Simulation summary

formula, system, method, force pulling the GeH back (at 167.96 fs) [eV/Å]
Ge(111):H (1 H on each outermost Ge), "recoil ejection of GeH from the surface, kick along the outward normal to the group GeH as a whole, which has 3 Ge-Ge bonds to the surface and whose Ge lies 1.55 Å below the highest atom, 1.25 nm² cell at 0 K, one trajectory after a recoil of 7.214 eV", r2SCAN molecular dynamics, 0.26